Calculated properties

Formula & Space group & System & Theory & Remark & Result \\
\hline
amorphous InGaZnO4 & - & O atom (neighbours Ga at 1.94 Å (which has 4 O), Zn at 1.98 Å (5 O), In at 2.16 Å (6 O), In at 2.17 Å (6 O); 2.43 Å from the defect) at interstitial H (charge -1; as H on metal; nearest metals Ga at 1.6 Å, Zn at 1.8 Å, Ga at 2.9 Å, In at 3.0 Å and Ga at 3.2 Å) & HSE06 on r²SCAN geometries & such values missed their lab check; a learned potential made the glass; usually not the lowest form at this charge & ¹⁷O quadrupole coupling constant (C_Q) 2.45 MHz; EFG asymmetry parameter η 0.67 \\
amorphous Si3N4 with 4.3 NH2 and 4.3 NH per 100 Å² of surface & - & tricarbonyl(trimethylenemethane)ruthenium adsorbed on a full inhibitor layer of 2,2,6,6-tetramethyl-3,5-heptanedione (enol) (bound by Hthd + NH2* → C11H19O2* + NH3; 1.7 per nm²), less one molecule per cell,, 1.16 nm² periodic slab model & rev-vdW-DF2//r²SCAN+rVV10 & not checked against measurements; one patch of a glass that a learned potential made; the reference layer relaxed to a lower form; the slab has a lower form & molecular ΔE_ads (negative for binding) -0.62 eV \\
hafnium dioxide (HfO2) & Pca2_1, #29 & Pd_i & r²SCAN with HSE06 band edges & a lower state may be missing; less sure for a partly filled d or f shell; a charge may not be stable; the host's gap may be too narrow & (-2/-3) thermodynamic transition level above the valence band edge 5.44 eV; (-2/-3) thermodynamic transition level below the conduction band edge 0.64 eV; (-3/-4) thermodynamic transition level above the valence band edge 5.50 eV; (-3/-4) thermodynamic transition level below the conduction band edge 0.59 eV \\
single Co adatom on Cu(111) with Si in a quarter of its top layer & - & - & r²SCAN+rVV10 & the added element's arrangement is assumed & adatom–Si bond length (shortest) at the most stable site 2.23 Å; vertical adatom height in the most favourable adsorption site, referenced to the clean surface's outermost atom 1.68 Å; Bader charge at the lowest-energy site 0.04 e; absolute value of the Hirshfeld-projected spin moment on the adatom, most stable site 1.99 μB \\
a-SiO2 with OH coverage of 4.1 nm⁻² & - & O atom (in a molecule with no bond to the surface; bonded to C and Si; accepting an H bond from O; one of 2 alike) of intact adsorbed SiPh(OMe)3, surface coverage 0.69 nm⁻² & r²SCAN on r²SCAN+rVV10 geometries & one small patch, and a learned potential made the glass; the surface is metastable, as it has a lower form & initial-state Bader charge of O (no core hole) -1.39 e; final-state Bader charge of O, including the core-hole charge -0.79 e; adsorbate Bader electron gain in the core-hole state (overstates charge transfer) 0.07; range of initial-state O 1s core-level shifts among like atoms (max − min) 0.07 eV \\
single aluminum adatom on the bare NiSi(010) surface indexed in the Pnma setting with b as the smallest lattice parameter & - & - & transition-state theory on rev-vdW-DF2 with r²SCAN+rVV10's prefactor & the same calculation in r2SCAN+rVV10 missed its lab check on barriers; the thin slab distorts; the surface is metastable, as it has a lower form & jump rate per path along the easiest diffusion direction at 25 °C 0.69 s⁻¹; jump rate per path along the easiest diffusion direction at 100 °C 270 s⁻¹; jump rate per path along the easiest diffusion direction at 250 °C 250000 s⁻¹; jump rate per path along the easiest diffusion direction at 400 °C 1.1e+07 s⁻¹ \\
the gas-phase reaction Ru(tBu-amd)2(CO)2 → Ru(tBu-amd)(CO)2 + tBu-amd & - & tBu-amd: N,N'-di-tert-butylacetamidinato & a collision-limit estimate on ωB97M(2)//PBE0-D3(BJ) & not checked against measurements & common logarithm of an upper bound on the high-pressure-limit rate constant in s⁻¹ at 200 °C -15.0; common logarithm of an upper bound on the high-pressure-limit rate constant in s⁻¹ at 300 °C -8.3; common logarithm of an upper bound on the high-pressure-limit rate constant in s⁻¹ at 400 °C -3.5 \\
interstitial H near the interface of amorphous HfO2 on amorphous In3GaZn2O8 & - & 0.2 Å into the amorphous HfO2 from interface 1, bonded to 1 O at charge +1, bonded to 1 In + 1 Zn at charge -1 & r2SCAN & one site in one model; one charge is only metastable; the same calculation in HSE06 missed its lab check & E(+1/-1) − EV, with EV of amorphous In3GaZn2O8 1.97 eV \\
the aqueous cleavage of the In-As bond of In(OH)2(H2O)-AsH2 (a cluster model of InAs) by water (helped by NH3) & - & 3 further explicit waters, etchant at 1 mol/L, an alternative to the lowest path found, hydrolysis & LC-ωPBE-D3(BJ)/SMD//B3LYP-D4 & this method missed its lab check; the metal has fewer neighbors than in many solids, so may react far more easily than its film; the metal may hold too few waters; ωB97M-V's barriers on metals are below measured ones & activation free energy at 25 °C (largest rise from the reactants or any earlier minimum) 101.6 kJ/mol \\
first transition structure for hydrolytic scission of the Si-O bond of SiF3-OSi(OH)2F, a molecular model of SiO2, in water & - & 3 further explicit waters, in pure water, associative path; at this point: Si-O forms & B3LYP-D4/C-PCM & - & silicon–oxygen separation along the bond to the leaving group 1.596 Å; magnitude of the unstable-mode frequency 148 1/cm; Si-O distance (forming bond) 2.250 Å; angle between the forming bond and the leaving-group bond 84 ° \\
diamond cubic Si & Fd-3m & B on Si's site next to In on Si's site, charge 0, C3v symmetry & PBEsol at r²SCAN's lattice & the structure may be metastable in r2SCAN; the ground state's spin is unsure & B–Si separation averaged over 3 neighbours of the defect's boron atom (64-site supercell, single-k-point sampling) 2.031 Å \\
amorphous HfO2 and amorphous SiO2 between TiN(001) electrodes with 1.7 more O per nm² & - & H on O's site (2.1 Å into the amorphous HfO2 from the electrode's outer plane; nearest its centre are H at 0.0 Å, Hf at 2.0 Å and Hf at 2.1 Å) in a stack & PBEsol on r²SCAN geometries & atoms' shifts narrowly missed their lab check; one small model of the interface & initial-state contribution to the defect-induced Hf 4f binding-energy shift of an atom 2.0 Å from the defect's center 0.49 eV; initial-state contribution to the defect-induced Hf 4f binding-energy shift of an atom 2.1 Å from the defect's center 0.07 eV; initial-state contribution to the defect-induced Ti 2p binding-energy shift of an atom 2.2 Å from the defect's center -0.28 eV; defect-induced O 1s XPS binding energy shift in the initial-state approximation for the one atom of the lower-valued of 2 types located 2.7 Å from the center of the defect 0.12 eV; initial-state O 1s core-electron binding energy shift (ΔCEBE) induced by the defect on one atom lying 2.7 Å from its centre, the higher in value of 2 classes at that radius 0.23 eV; mean defect-induced chemical shift of the oxygen 1s binding energy (initial state, 2 atoms at 2.8 Å from the defect centre) 0.17 eV \\
surface step NbI5* + SiH3* → NbI4* + SiH3I* on the silicon-terminated (10-12) face of NbSi2 & - & - & RPBE//rev-vdW-DF2 & this method puts whole depositions too far uphill; the surface itself rearranges & reaction energy for separately adsorbed reactants and products -0.04 eV \\
CH2CHCH adsorbed on Al/Rh-terminated RhAl(110) & - & - & rev-vdW-DF2 & this method missed its lab check & formation energy relative to CH4(g) and H2(g) 3.22 eV \\
tungsten (W) & Im-3m, #229 & sheared along [1-11] on (110), cell otherwise free to relax & r2SCAN & not checked against measurements & engineering shear strain γm corresponding to the stress maximum 17.5 % \\
zinc(II) oxide (ZnO) & P6_3mc, #186 & I1 stacking fault on (0001), at an electron carrier density ne of 10×10^20 cm^-3 & LDA on r²SCAN geometries & not checked against measurements & planar fault energy 21.5 mJ/m² \\
thermal ALD of IrSi on Si-terminated IrSi(011) (axes b < a < c) from Ir(C2H4)2Cp, then SiH3N(CH3)2 & - & doses: 10 Pa for 2 s then 100 Pa for 10 s, with 5 s purges & a mean-field microkinetic model on optB88-vdW//rev-vdW-DF2 (worse than guessing on published processes) & this model missed its lab check; growth from the precursor alone may be false; the model has no sink for the precursor's carbon, so any that stays limits growth; self-limited growth, off the film's composition, with solid C favoured & net per-cycle Ir growth at 300 °C 3.5 atoms/nm²; net per-cycle Si growth at 300 °C 5.9 atoms/nm² \\
gas-phase dissociative ionization e⁻ + dmae → (CH3)2NCH2CH2⁺ (rearranged) + O + 2 e⁻ & - & parent molecule: 2-dimethylaminoethoxyl radical & r²SCAN-D4//ωB97X-D3(BJ) & not checked against measurements & minimum energy thermochemically required for the reaction at 0 K 9.02 eV \\
4H-SiC & P63mc & N on C's site next to a vacancy of Si, 4H polytype, charge 0, spin 3/2, on the hexagonal site of C and the quasi-cubic site of Si, about Cs symmetry & HSE06 & such values missed their lab check; a state with opposed spins is lower; not HSE06's ground state; not corrected for spin contamination; values under 150 MHz may be the supercell's & DSS 1360 MHz; absolute value of the rhombic ZFS parameter E (spin-spin part) 35 MHz \\
titanium disilicide (TiSi2) & Fddd, #70 & freestanding 0.64-nm-thick (001)-oriented thin film, axes chosen so that a < b < c, 3-atomic-layer slab, ordered oxygen overlayer on the upper surface, coverage 5.1 atoms nm⁻², 300 K, current in the [1-10] direction & PBEsol on rescaled r²SCAN geometries & not checked against measurements & ballistic conductance per unit width at E − EF = -0.2 eV 2.00 G₀/nm; ballistic conductance per unit width at E − EF = -0.1 eV 1.89 G₀/nm; ballistic conductance per unit width at E − EF = +0.1 eV 2.97 G₀/nm; ballistic conductance per unit width at E − EF = +0.2 eV 3.53 G₀/nm \\
CH3CH(CH3)OH* → CH3C(CH3)OH* + H* on Rh(111) & - & - & r²SCAN+rVV10//rev-vdW-DF2 & not checked against measurements; the slab's lower magnetic state isn't used & reaction energy for separately adsorbed reactants and products -0.23 eV \\
non-crystalline In2O3 & - & O atom (bonded to 4 In; 2.87 Å from the defect) at an O vacancy holding one H (charge +1; as H on metal; the missing O was bonded to 3 In; nearest metals In at 1.6 Å, In at 2.2 Å, In at 2.4 Å, In at 3.1 Å and In at 3.8 Å) & HSE06 on r²SCAN geometries & such values missed their lab check; a learned potential made the glass; includes a lasting rearrangement of the glass & ¹⁷O quadrupole coupling constant (C_Q) 1.11 MHz \\
the gas-phase dissociation IrCp(CO)(NCMe) → Ir(CO)(NCMe) + Cp & - & NCMe: acetonitrile & PBE0-D3(BJ)//ωB97X-D3(BJ) & not checked against measurements & ΔE_diss(0 K) 3.13 eV \\
magnesium atom replacing tin in a free-standing 1T-SnS2 monolayer & - & - & r²SCAN+rVV10 & not checked against measurements & formation energy when neutral (from hcp Mg and α-Sn) 0.01 eV \\